First-principles data

## low-density a-InGaZnO4 model with ρ = 5.24 g·cm⁻³, O atom (bonded to 2 In and 1 Zn; to 1 In and 2 Zn without the defect; 2.77 Å from the defect) at an O vacancy holding one H (charge -1; as H on metal; the missing O was bonded to 1 In and 2 Zn; nearest metals In at 1.7 Å, Zn at 1.8 Å, Zn at 1.9 Å, Zn at 2.5 Å and Zn at 3.2 Å)
LAK on r2SCAN geometries results
remark: such values missed their lab check; a learned potential made the glass; metals trap two of the electrons, and in HSE06 such forms are almost never as stable as charge +1
electric quadrupole coupling constant C_Q of the O-17 nucleus: 5.72 MHz